[rev-vdW-DF2] thorium ruthenium germanide ThRu₂Ge₂ (I4/mmm), uniaxially strained by -0.8% along [110]: DOS near E_F (about ±0.2 eV) = 0.486 states/eV per atom
[LDA (VWN)] silver titanium selenide AgTi₃Se₆ (P3̄m1): DOS near E_F (about ±0.2 eV) = 0.466 states/eV per atom